Simulation summary

orthorhombic Fe₃Co₂Pd (Cmmm) / DFT (PBE) / density ρ 8.735 g/cc / mean NN distance 2.477 angstrom / cell parameter a 4.030 angstrom / lattice parameter b 11.96 angstrom / lattice constant c 3.090 angstrom / mean bond length between the Pd site and its 14 nearest neighbours 2.718 angstrom
Ta2VC2 (R-3m) / DFT (LDA) (remark: doubtful: it includes the strain energy of another functional's geometry) / formation energy per atom -0.6 eV atom⁻¹
orthorhombic W₂MoO₉ (Cmmm), -1% axial strain in the [010] direction / PET-MAD-S 1.6 (machine-learned potential) / energy relative to the unstrained structure 1.628 meV/atom / uniaxial stress (tension positive) -3.551 GPa
rhombohedral TiTa₂NbCo₈ (R3m) / MACE-MPA-0 (machine-learned potential) / B0 223 GPa
rhombohedral ScY₂AlO₆ (R3) / DFT (PBEsol) / cell volume per atom 12 Å³ per atom
Ta3NbCN3 (Cm) / DFT (PBEsol) / cell volume per atom 13 Å³ per atom
hexagonal ZrNbN₂ (P6̄m2), +4.5% strain along the [112̄0] axis, no transverse cell relaxation / DFT (PBE) / mean NN distance 2.234 angstrom / shortest bond length from Zr to its first coordination sphere 2.291 angstrom / longest Zr bond length in the first coordination shell 2.336 angstrom
Sc2AlN3 (Immm), -3% biaxial strain in the (001) plane / DFT (r2SCAN) / calculated lowest direct band-gap energy E_dir 1.836 eV